Calculated properties

Task: estimate the MACE-MPA-0 (machine-learned potential) result for Li$_{4}$Co$_{4}$PAs$_{3}$ (No. 38).
Answer: formation energy per atom -0.55 eV/atom

Task: estimate the MACE-MPA-0 (machine-learned potential) result for Ti$_{3}$Fe$_{3}$Sn$_{2}$ (No. 187).
Answer: formation energy per atom -0.13 eV/atom

Task: estimate the optB88-vdW result for Ga$_{3}$As$_{2}$Sb (No. 21) (remark: doubtful: it includes the strain energy of another functional's geometry).
Answer: formation energy per atom -0.25 eV/atom

Q: What does DFT (LDA) give for spinel CdCr2S4 (Fd-3m) (remark: doubtful: it includes the strain energy of another functional's geometry)?
A: The formation energy per atom is -0.69 eV/atom.

Q: What does PET-OMat-S (machine-learned potential) give for NbMoRu$_{6}$ (No. 123)?
A: The formation energy per atom is -0.06 eV/atom.

Task: estimate the DFT-PBE result for PbTi$_{2}$HfO$_{6}$ (No. 155).
Answer: formation energy per atom -2.50 eV/atom

Task: estimate the DFT-PBE result for AgCu$_{2}$In (No. 216).
Answer: formation energy per atom 0.07 eV/atom

Q: What does PBE+U give for AgSbCrO$_{4}$ (No. 74)?
A: The formation energy per atom is -1.57 eV/atom.

Task: estimate the PBE+D3(BJ) result for P$_{2}$TeO$_{8}$ (No. 58) (started as Pnnm).
Answer: formation energy per atom -1.55 eV/atom

Q: What does r²SCAN+D3(BJ) give for CuSb$_{2}$GaSe$_{5}$ (No. 156) (remark: doubtful: it includes the strain energy of another functional's geometry)?
A: The formation energy per atom is -0.28 eV/atom.

Q: What does PBE+D3(BJ) give for CuGaBr$_{4}$ (No. 12)?
A: The formation energy per atom is -0.73 eV/atom.

Task: estimate the MACE-MPA-0 (machine-learned potential) result for Sn2C3Si3 (P3m1).
Answer: formation energy per atom 0.33 eV/atom

Q: What does DFT-PBEsol give for Cs2Y2S3O (Pm)?
A: The formation energy per atom is -2.07 eV/atom.

Q: What does PET-OMAD-S (machine-learned potential) give for HfTi2MoSi8 (Pm)?
A: The formation energy per atom is -0.57 eV/atom.

Task: estimate the SevenNet-l3i5 (machine-learned potential) result for BaCaSn$_{2}$O$_{6}$ (No. 123).
Answer: formation energy per atom -2.12 eV/atom

Q: What does DFT-PBE give for HfWB$_{2}$ (No. 38) (remark: doubtful: it includes the strain energy of another functional's geometry)?
A: The formation energy per atom is -0.68 eV/atom.

Task: estimate the DFT-PBEsol result for ordered Sn$_{0.875}$Si$_{0.125}$ (No. 8).
Answer: formation energy per atom 0.07 eV/atom

Q: What does PBE+U give for CsBa2Co2F9 (R3m)?
A: The formation energy per atom is -3.23 eV/atom.

Task: estimate the DFT-PBEsol result for LaYAlScO6 (R3).
Answer: formation energy per atom -3.33 eV/atom

Q: What does DFT-PBE give for La2ZnVO6 (P4/mmm) (remark: doubtful: it includes the strain energy of another functional's geometry)?
A: The formation energy per atom is -2.74 eV/atom.

Q: What does SevenNet-l3i5+D3(BJ) (machine-learned potential) give for RbH$_{8}$InN$_{4}$ (No. 85)?
A: The formation energy per atom is -0.34 eV/atom.

Q: What does DFT-PBE give for InAl$_{5}$P$_{6}$ (No. 8)?
A: The formation energy per atom is -0.56 eV/atom.

Q: What does DFT (LDA) give for HgZn$_{4}$S$_{3}$Se$_{2}$ (No. 160) (remark: doubtful: it includes the strain energy of another functional's geometry)?
A: The formation energy per atom is -0.64 eV/atom.

Q: What does AM05 give for Ag$_{3}$Pd$_{3}$Sn$_{2}$ (No. 6) (remark: doubtful: it includes the strain energy of another functional's geometry)?
A: The formation energy per atom is -0.30 eV/atom.